{"compound": "(0001) trigonal V2C surface", "space_group": "No. 164", "method": "DFT (PBEsol)", "surface energy σ [J/m²]": 2.95}